With DFT (LDA), we obtain for a neutral Mo vacancy in rutile MoO2 (P42/mnm) (24-atom cell, O-rich) (remark: doubtful: it includes the strain energy of another functional's geometry) a formation enthalpy of -5.73 eV.
With DFT (PBE), we obtain for Hf3P2Se3 (P-62m) an average volume per atom of 20.9 Å³ per atom.
With DFT (PBE), we obtain for cubic CsO₄Cl(001) surface (F4̄3m) (d_slab = 8.1 Å) a CBM depth below vacuum of 1.70 eV.
With DFT (LDA), we obtain for Li₄Rh₂ZnPb (R3m) a DOS within ~0.4 eV of EF of 0.338 states/eV per atom.
With DFT (PBEsol), we obtain for In₂AlGaO₆ (R3) an average volume per atom of 11.0 Å³ per atom.
With PW91, we obtain for BC8 Ge(110) surface (H-terminated 7.4 Å slab) an ionization potential (IP) of 4.51 eV.
With DFT (LDA), we obtain for a nitrogen dopant on an oxygen site (NO) (next to 2 Ru and 1 W) in WRuO₄ (P4̄2₁m) (1/16 substitution) a DOS within ~0.4 eV of EF of 0.281 states/eV per atom.
Calculations on an atomically thin sheet of MoSeTe (P3m1) (3L) with rev-vdW-DF2 (remark: doubtful) yield a CBM depth below vacuum of 4.62 eV.
Calculations on Rb₃BrI₂(110) surface (P4/mmm) (d_slab = 9.1 Å) with HSE06@PBE yield a theoretical bandgap of 4.24 eV.
Calculations on 2H-GaP(101̄0) surface (d_slab = 13.4 Å) with DFT (PBE) yield an ionization potential (IP) of 5.23 eV. Measurements on GaP (F-43m) find an ionisation energy of 5.83 eV (photothreshold).
Calculations on neutral interstitial barium (Baᵢ) in Ba₂AlSb (Amm2) (32-atom cell, μi = μi(pure element)) with PET-MAD-S 1.6 (machine-learned potential) yield a formation enthalpy of 1.92 eV.
With vdW-DF-C09, we obtain for an atomically thin sheet of rhombohedral GeSe (R3m) (1L nanosheet) (remark: doubtful: it includes the strain energy of another functional's geometry) a formation enthalpy of -0.07 eV atom⁻¹.